Calculated properties

formula; symmetry; method; result
ScMg5Ag4; No. 123; r2SCAN meta-GGA; "resistivity times mean free path along worst axis 12.8 ×10⁻¹⁶ Ω m²; spin polarisation of current -7 %"
YCu2Se3; No. 12; r2SCAN meta-GGA; resistivity times mean free path along worst axis 73.2 ×10⁻¹⁶ Ω m²
Ta5W11; Pm; r2SCAN meta-GGA; resistivity times mean free path along worst axis 11.1 ×10⁻¹⁶ Ω m²
Rh3Ir2Pt3; No. 71; r2SCAN meta-GGA; resistivity times mean free path along worst axis 5.80 ×10⁻¹⁶ Ω m²